Calculated properties

Compound  Space group  Case  Theory  Remark  Result
BeZnSb₄  P4₁  temperature: 600, bands: hse06, carriers: electrons, doping: 19  strained cells' stresses (r2SCAN)  -  P-wave modulus (AMSET input) 86 GPa
TlCu₃Sc₂S₅  Cmcm  temperature: 300  DFT-HSE06  -  κ_ph at 300 K along the most thermally conductive direction, from the BTE at the HSE06 level 1.48 W/(m K); isotropic average of κ_l at 300 K in the absence of isotopic disorder (HSE06 Boltzmann transport calculation) 1.04 W/(m K); four-phonon scattering fraction for heat-carrying phonons at 300 K (BTE, HSE06) 15.8 %; phonon mean free path at 50% cumulative lattice thermal conductivity at 300 K (BTE, HSE06) 11.1 nm; a-axis lattice thermal conductivity at 300 K (BTE, HSE06) 1.48 W/(m K); phononic thermal conductivity κ_ph parallel to the crystallographic b axis at 300 K from the BTE at the HSE06 level 0.66 W/(m K)
CaAl₄ON₄  R3m  -  DFT-r2SCAN  -  ΔE_f -1.88 eV atom⁻¹
LiIn₄Se₅  R3̄m  -  DFT-r2SCAN  -  net spin moment 0.00 μB per atom
Zn6Ge5SiAs12  C2  -  a photodiode's simulation (drift-diffusion, with HSE06's gap and AMSET on r2SCAN's bands)  -  photodiode 3 dB bandwidth 151.15 GHz; bandwidth × quantum efficiency 143.40 GHz; saturation photocurrent per unit area 28272.7 A/cm²; quantum efficiency η at λ = 630 nm 95 %
RbAg₂Au₃  Cmmm  (130) slab  DFT-r2SCAN  -  surface energy per unit area 0.71 J/m^2
Cd₂GeAs₄  Pnma  -  r2SCAN+rVV10 with independent particles and HSE06's gap, at long wavelengths  -  zero-frequency birefringence at the independent-particle level 0.195; independent-particle refractive index in the long-wavelength limit 3.64
ReTcB4  Pmmn  -  DFT-r2SCAN  -  ΔE_f -0.47 eV atom⁻¹
NdNbO4  I41/amd  -  r2SCANh  4f levels left out  calculated minimum direct band gap 5.59 eV; calculated band-gap energy (incl. SOC) 5.56 eV
Sc₃InO₆  Pcca  (110) slab  DFT-r2SCAN  -  surface energy per unit area 1.38 J/m^2
RbSr₁₀SnSb₉  Cc  -  r2SCAN+rVV10  -  net spin moment 0.00 μB per atom
Ga₃Si₂As₃  R3m  -  DD-r2SCANH with spin-orbit coupling  -  calculated electronic band gap 0.81 eV